First-principles data

- Zr6N in C2/m, As substituting for N, 1 in 4: r2SCAN+SOC (remark: doubtful: it includes the strain energy of another functional's geometry) substitution energy 3.3 eV
- CuSc$_6$Te$_2$ in P$\bar{6}$2m: rMS-RPBEl density of states within about 0.4 eV of the Fermi level 1.040 states/eV per atom
- RuMn$_4$Hf$_5$ in P4/mmm: DFT (PBEsol) (remark: without LO-TO splitting) top optical phonon 229 cm⁻¹
- Sn$_2$InPd$_2$Au in P$\bar{3}$m1, (10$\bar{1}$0) surface, 11.9 Å thick layer: DFT (PBEsol) density of states within about 0.2 eV of the Fermi level 0.379 states/eV per atom
- β-MgMoO4 in C2/m, Si substituting for Mg (site 2 of 2), 1 in 4: BLYP (remark: doubtful) net spin moment of the cell 0.262 μB, largest spin moment on one atom 0.173 μB
- ZnLaSi in P$\bar{6}$m2, (11$\bar{2}$0) surface, 4.2 Å thick layer: hybrid DFT (HSE06) (remark: doubtful: it includes the strain energy of another functional's geometry) surface energy 1.2 J/m²
- L21 AlCo$_2$Zr: DFT (PBEsol) volume 13 Å³ per atom
- MgZn3S2Se2 in P3m1, neutral S vacancy (site 2 of 4), 64-atom cell: DFT (r2SCAN) mean outward shift of the defect site's first shell of neighbours -0.183 Å, largest shift of a host atom 0.685 Å
- Ga$_5$InMg$_6$ in C2/m: PET-MAD-S 1.6 (machine-learned potential) bulk modulus 52 GPa
- ZrSiO$_4$ in I4$_1$/amd, Bi incorporated on the Si sublattice (Bi$_{Si}$), 1/8 substitution: DD-r2SCANH calculated gap between filled and empty levels 2.686 eV, net spin moment of the cell 1 μB, largest spin moment on one atom 0.184 μB
- AuLaCaGe in F$\bar{4}$3m: r2SCAN+SOC density of states within about 0.4 eV of the Fermi level 0.282 states/eV per atom
- Ba$_4$SbI$_5$ in C2/m: DFT (r2SCAN) energy of formation -2.0 eV per atom